Computed values

| compound | symmetry | system | theory | E_vac − E_VBM [eV] |
|---|---|---|---|---|
| MgCr₃O₉ | Cc, monoclinic | (112̄) surface plane, terminated by half a plane of O over MgO and CrO, from the bulk band edges | HSE | 7.26 |
| Cu₂HgSiTe₃S | Cm, monoclinic | (111̄) surface plane, terminated by half a plane of Hg over Te, from the bulk band edges | HSE | 4.83 |
| CuNiCr₂O₈ | C2/m, monoclinic | (112) surface plane, terminated by O over 2 O, from the bulk band edges | HSE | 8.37 |
| K₃ZnH₅ | I4/mcm, tetragonal | (110) surface plane, terminated by half a plane of K₂H₂ over K, from the bulk band edges | r²SCAN | 4.34 |
| MnSb2Te4 | C2/m | (001) surface, ending in Te over Sb, from the bulk band edges | HSE | 4.71 |
| sulvanite-type copper vanadium selenide | - | (111) surface plane, terminated by V over 3 Se, from the bulk band edges | r²SCAN | 4.44 |
| low-temperature La₂WO₆ | - | (001) surface plane, terminated by O over O and 2 O, from the bulk band edges | r²SCAN | 5.86 |
| YAM | P2₁/c, monoclinic | (001) surface plane, terminated by O over O and Y, from the bulk band edges | r²SCAN | 6.43 |
| silver indium sulfide | R3̄m, rhombohedral | (101̄4) surface plane, terminated by AgInS₂ over AgInS₂, from the bulk band edges | r²SCAN | 5.21 |
| silver manganese phosphate | P1̄, triclinic | (011) surface plane, terminated by 4 O over Mn, from the bulk band edges | r2SCAN+U | 6.32 |
| C14H12CdN8S2 | P-1 | (001) surface, ending in S over C, from the bulk band edges | HSE | 7.50 |
| stannite-type Ag₂FeSnS₄ | - | (110) surface plane, terminated by FeSnS₂ over Ag₂S₂, from the bulk band edges | HSE | 7.14 |